Q: What does r2SCAN+rVV10 give for a single Ti adatom on Rh(111) (unreacted with the surface) (remark: this method missed its lab check; the slab's magnetism may be an artefact)?
A: The adsorption energy relative to the isolated gas-phase atom (positive = exothermic) is 6.20 eV.

Q: What does r2SCAN on HSE06 geometries give for Ge on Si's site next to Mg on Si's site in alpha-quartz SiO2 (space group P3221) (charge -1, spin 1/2, about C1 symmetry, nucleus: O with 1 Si at 1.61 Å and 1 Ge at 1.74 Å, 2.86 Å from the atom with the most spin) (remark: HSE06, which gave the structure, may spread the hole too far)?
A: The ¹⁷O quadrupolar coupling constant C_Q is -6.39 MHz and the ∫(ρ↑ − ρ↓) dV over the atom's Voronoi cell is 0.026 electrons.

Q: What does PBEsol give for a single Zr adatom on the bare wurtzite ZnO(10-10) surface (remark: the same calculation in r2SCAN+rVV10 missed its lab check on barriers; the adatom is metastable, as it's lower once it enters or rearranges the surface; it may sink or react before it hops; assumes that the spin changes freely along the path)?
A: The surface migration energy by the hopping mechanism, easiest direction is 1.589 eV.

Q: What does r2SCAN+rVV10 give for the reaction Sn* + 4 F* + 2 H2(g) → Sn vacancy + SnH2F2(g) + 2 HF(g) at a top Sn atom (originally bonded to 6 F) on SnF₄(001) facet (surface unit cell of 1.65 nm²) (remark: this method missed its lab check on which materials etch)?
A: The energy of the overall reaction per atom removed is 5.12 eV.

Task: estimate the r2SCAN result for MgZnO₂(Pmc21):Cl_O 6.25%, 2.6×10²¹ cm⁻³ (ordered alloy, periodic array of neutral dopants, site beside 2 Mg and 2 Zn, at the undoped r2SCAN lattice, site symmetry m, no spin-orbit coupling) (remark: not checked against measurements; another form is close in energy, and other methods may prefer it).
Answer: valence band edge shift due to doping (lowest split component) -0.466 eV, weight of the lowest split VBM level in the spectral function 12 %, change in energy with doping of the next-to-lowest level arising from valence band edge splitting -0.066 eV and spectral weight carried by the second-lowest component of the split valence band maximum 76 %

Q: What does r2SCAN give for the Pd-H pair (Pd_{Si}–Hᵢ) in diamond cubic Si (space group Fd-3m) (lowest-energy configuration for each charge state)?
A: The ΔV_rel (q = +1, E_F = E_V) is 1.3 Å3, the relaxation volume of the defect with charge +1, electron chemical potential at the CBM is -1.5 Å3, the biaxial strain coefficient of the defect formation energy ((001) plane, tensile positive), lowest value over all orientations, charge state +1, Fermi energy at the valence-band edge is -101 meV/%, the biaxial strain coefficient of the defect formation energy ((001) plane, tensile positive), highest value over all orientations, charge state +1, Fermi energy at the valence-band edge is 36 meV/%, the dE_f/dε for uniaxial stress ∥ [110] (ε > 0 in tension, q = +1, E_F = E_VBM, min. over orientations) is -132 meV/% and the upper limit over orientations of the formation energy vs. tensile strain slope, uniaxial stress along [110], charge +1, Fermi energy at the valence band edge is 37 meV/%.

Task: estimate the r2SCAN+rVV10 result for HCl-modified GaN(0001) (3.8 HCl adsorbed per nm², top Ga initially 75% NH₂-capped and 25% NH₃-capped) (surface unit cell of 1.05 nm²) (remark: a rebuilt layer, which a real surface needn't reach; the polar slab has an unscreened field).
Answer: surface-modification-induced change in vacuum level relative to the electrostatic potential at the slab center 1.35 eV

Task: estimate the DD-PBE0 on HSE06 geometries result for the C-Si pair (C_{Al}–Si_{Al}) in corundum (Al₂O₃) (charge +1, spin 1/2, about C3 symmetry, nucleus: Al with 6 O at 1.88 to 1.96 Å, 2.76 Å from the atom with the most spin).
Answer: ²⁷Al quadrupolar coupling constant 1.84 MHz and ∫(ρ↑ − ρ↓) dV over the atom's Voronoi cell 0.010 electrons